DFT results

When GeSb2S4 (space group I-4m2) is calculated with PBEsol, the volume per atom is 22.4 Å³/atom.
We ran rSCAN on In2PAs (space group P-4m2) (at 2 GPa) and found that its volume per atom is 26.3 Å³/atom.